Crystal; Symmetry; Theory; Result
La2Rh3AuSb4; P-4m2; r²SCAN; "number of 5d electrons per lanthanum atom in filled states 2.2; mean energy of the filled lanthanum 5d states measured from the Fermi level -2.50 eV; number of 4f electrons per lanthanum atom in filled states 0.2; mean energy of the filled lanthanum 4f states measured from the Fermi level -1.65 eV; number of 4d electrons per rhodium atom in filled states 8.5; mean energy of the filled rhodium 4d states measured from the Fermi level -2.58 eV"
orthorhombic platinum ditelluride; #63; r2SCAN+rVV10; "number of 5d electrons per platinum atom in filled states 8.8; mean energy of the filled platinum 5d states measured from the Fermi level -3.85 eV; number of 5s electrons per tellurium atom in filled states 1.9; mean energy of the filled tellurium 5s states measured from the Fermi level -11.92 eV; number of 5p electrons per tellurium atom in filled states 4.1; mean energy of the filled tellurium 5p states measured from the Fermi level -3.86 eV"
C9H11NO5S; P21; r2SCAN+rVV10; "number of 2p electrons per nitrogen atom in filled states 3.9; centre of gravity of the occupied N 2p states with respect to the top of the valence band -6.98 eV; number of 3p electrons per sulfur atom in filled states 1.5; centre of gravity of the occupied S 3p states with respect to the top of the valence band -6.32 eV"
BaOsO4Br; C2/m; r2SCAN+rVV10; "number of 4p electrons per bromine atom in filled states 5.7; centre of gravity of the occupied Br 4p states with respect to the top of the valence band -1.69 eV"